Calculated properties

[r2SCAN meta-GGA] Li2SnS2 (P-3m1): magnetic moment = 0.00 μB/atom
[r2SCAN+U] Co3CuO4 (Cmce): density ρ = 6.54 g/cm^3
[r2SCAN meta-GGA] PbNa6O5 (I4mm): magnetic moment = 0.00 μB/atom
[r2SCAN, from the optical spectrum] GeSbTe2 (R-3m): intraband plasma frequency = 8.25 eV
[r2SCAN+rVV10] GaBi4B11S24 (P1): formation energy from the elements = -0.45 eV/atom
[r2SCAN+rVV10] Hg2BrCl (I4mm): cell volume per atom = 28.4 A^3/atom
[r2SCAN meta-GGA] half-Heusler ScPtSb (F-43m): ion-clamped dielectric constant (r²SCAN) = 14.81
[HSE06 hybrid DFT] Ba4GeTe2 (Cc): calculated direct band gap = 0.91 eV